orthorhombic Al2In2NSb3 [Cmm2, #35] | PBE (remark: doubtful: the cell and its end members may not have kept one structure) | In4Sb3N–Al4Sb3N mixing energy (P-43m endmembers as reference): -17.47 meV atom⁻¹
LiNbO3-type LiO3Ta, neutral missing Ta atom (VTa), cell size N_atoms = 40 | mBJ | total magnetic moment per cell: 5 Bohr magnetons | largest on-site spin moment: 0.983 Bohr magnetons